Computed values

Task: estimate the PBEsol result for a (001)-oriented C49-titanium disilicide surface (5.4 Å film) (remark: doubtful: it includes the strain energy of another functional's geometry).
Answer: surface formation energy 1.97 J/m²

Task: estimate the MACE-MPA-0 (machine-learned potential) result for the (11-20) surface of ZnSnCTe (R3m) (7.6 Å film).
Answer: surface formation energy 0.28 J/m²

Task: estimate the PBE result for a (100)-oriented PdPtGeSi surface (Pmn2_1) (3.6 Å film).
Answer: surface formation energy 0.90 J/m²

Task: estimate the PBE+U result for the (0001) surface of geikielite (MgTiO3) (R-3) (4.6 Å film) (remark: doubtful: it includes the strain energy of another functional's geometry).
Answer: surface formation energy 1.03 J/m²

Task: estimate the PBE result for a (11-20)-oriented Sn2CuPt surface (P-3m1) (4.1 Å film) (remark: doubtful: it includes the strain energy of another functional's geometry).
Answer: surface formation energy 0.89 J/m²

Q: What does PBE give for a (11-20)-oriented surface of Cs2O (cesium monoxide) (R-3m) (8.5 Å film)?
A: The surface formation energy is 0.12 J/m².

Task: estimate the RPBE+D3 result for the (11-20) surface of InGaNAs (P3m1) (3.7 Å film) (remark: doubtful: it includes the strain energy of another functional's geometry).
Answer: surface formation energy 0.20 J/m²

Q: What does TPSS give for a (010)-oriented AlGa2In2P5 surface (Imm2) (6.0 Å film) (remark: doubtful: it includes the strain energy of another functional's geometry)?
A: The surface formation energy is 0.73 J/m².

Task: estimate the r2SCAN result for a (001)-oriented B1 aluminum nitride surface (6.1 Å film).
Answer: surface formation energy 1.56 J/m²

Q: What does PET-OMat-S (machine-learned potential) give for a (001)-oriented AgTi2 surface (I4/mmm) (5.9 Å film)?
A: The surface formation energy is 2.51 J/m².

Task: estimate the PET-OMat-S (machine-learned potential) result for the (11-20) surface of Cd2Zn3S5 (R3m) (4.0 Å film).
Answer: surface formation energy 0.26 J/m²

Q: What does LDA give for the (10-10) surface of AuAgSn2 (P-3m1) (11.2 Å film)?
A: The surface formation energy is 0.84 J/m².